First-principles data

Crystal & Space group & System & Functional & Remark & Result \\
\hline
TiTaC & Imma & Sc substituting for Ti, 1 in 8 & PBEsol & - & DOS within ~0.4 eV of E_F 0.634 states/eV per atom \\
argutite (GeO₂) & - & neutral vacancy on the germanium sublattice (VGe), -2% biaxial strain in the (001) plane, 24-atom supercell & PBEsol & doubtful: the moment doesn't fit the electron count, so bands are partly filled on this k-mesh & net μ_spin per cell 3.66 μ_B; maximum local spin moment 0.532 μ_B \\